Simulation summary

Q: What does DFT-r2SCAN give for a free-standing 0.66 nm thick (100) film of CoSi in P213 (12 atomic layers, both faces Co/Si-terminated and cut 0.87 Å above the next Co/Si layer, with 5.2 Cl atoms/nm² adsorbed in an ordered layer on the top face, 300 K, current along the more conductive in-plane <100> axis, by projection on atomic spheres) (remark: a lower magnetic state may have been missed; magnetic here, unlike the bulk, perhaps spuriously; functionals differ widely on its moments; very sensitive to the Fermi level)?
A: The share of the ballistic conductance (layer 6 from the top, Si) is 1.1 %, the share of the ballistic conductance (layer 7 from the top, Si) is 0.9 %, the share of the ballistic conductance (layer 8 from the top, Co) is 9.6 %, the share of the ballistic conductance (layer 9 from the top, Co) is 24.3 %, the share of the ballistic conductance (layer 10 from the top, Si) is 3.3 % and the share of the ballistic conductance (layer 11 from the top, Si) is 2.2 %.

Task: estimate the DFT-r2SCAN result for a freestanding 1.28 nm thick membrane with (0001) surface orientation, made of hexagonal WC (tungsten monocarbide) in P-6m2 (conduction along [11-20] at 300 K, decomposed by atomic-sphere projection, ordered array of 6.8 oxygen adatoms per nm² on the upper face of 9 atomic layers ending in tungsten on both sides).
Answer: share of the ballistic conductance (on the adsorbed O) 2.0 %, share of the ballistic conductance (layer 1 from the top, W) 23.4 %, share of the ballistic conductance (layer 2 from the top, C) 2.0 %, share of the ballistic conductance (layer 3 from the top, W) 12.0 %, share of the ballistic conductance (layer 4 from the top, C) 0.8 % and share of the ballistic conductance (layer 5 from the top, W) 11.9 %

Task: estimate the DFT-r2SCAN result for a freestanding 3.1 nm thick membrane with (111) surface orientation, made of orthorhombic TiSi2 (titanium disilicide) in Fddd (a < b < c, 50 atomic layers, both surfaces Si-terminated and cut 0.28 Å above the next Si layer, T = 300 K, transport along [1-10], projected onto atomic spheres) (remark: partly reconstructed from the ideal cut).
Answer: share of the ballistic conductance (layer 25 from the top, Si) 0.5 %

Task: estimate the DFT-r2SCAN result for a freestanding 0.66 nm thick membrane with (112) surface orientation, made of tetragonal NbP (niobium monophosphide) in I4_1md (6-atomic-layer slab with inequivalent surfaces, ordered H overlayer adsorbed on the Nb-terminated top at a coverage of 3.4 atoms nm⁻², current in the [1-10] direction at 300 K, from atomic-sphere projections) (remark: very sensitive to the Fermi level).
Answer: share of the ballistic conductance (layer 6 from the top, P) 2.8 %